According to RPBE ΔSCF on r²SCAN+rVV10 geometries, a surface Co atom (bonded to 9 Co, and to 2 C of the adsorbate; 0.1 Å above the adsorbate-free surface's top heavy atom) beside intact adsorbed aniline on adsorbate-free Co (0001) facet (adsorbed at an areal density of 1.19/nm²) (remark: its lab check passed, but had no case like this; about the mean of a spin-split line) has a cobalt 2p3/2 core-electron binding energy shift (ΔCEBE) from the same level in the substrate of -0.13 eV.